beta-Si₃N₄, P at the Si position paired with Ti at the Si position (P_{Si}–Ti_{Si}), charge +1, atom: Ti with 4 N at 1.86 to 1.94 Å, part of the defect
functional: HSE06 ΔSCF on r²SCAN geometries
remark: such values missed their lab check, which had only other elements
Ti 2p BE shift referenced to the titanium-on-silicon defect with charge 0: 0.66 eV

TiN(001)/monoclinic HfO₂(010)/TiN(001) capacitor with excess oxygen (7.5 atoms/nm²), Ti atom (bonded to 5 N at 2.06 to 2.14 Å and 1 O at 2.10 Å; bonded to the added O; 2.3 Å into the electrode from the electrode's outer plane) at interstitial O (0.3 Å into the electrode from the electrode's outer plane) in a stack
functional: LAK ΔSCF on r²SCAN geometries
remark: atoms' shifts narrowly missed their lab check; one small model of the interface; includes a wider rearrangement of the stack; atoms move off their sites
ΔBE (Ti 2p, same atom, with defect minus without): -0.13 eV

orthorhombic-phase Hf₀.₅Zr₀.₅O₂ with TiN(111) top and bottom electrodes and 5.6 O atoms added per nm², Ti atom (bonded to 4 N at 2.05 to 2.13 Å and 2 O at 2.14 to 2.21 Å; bonded to the added N; in the electrode's outer plane that the polarization points towards) at N on O's site (1.5 Å outside the electrode's outer plane that the polarization points towards) in a stack
functional: PBEsol ΔSCF on r²SCAN geometries
remark: atoms' shifts narrowly missed their lab check; one small model of the interface; the oxide has a head-to-head domain wall
ΔBE (Ti 2p, same atom, with defect minus without): -0.04 eV
initial-state contribution to the Ti 2p core-level shift relative to the same atom without the defect: -0.13 eV
final-state relaxation contribution to the Ti 2p BE shift vs. the same atom with no defect: 0.09 eV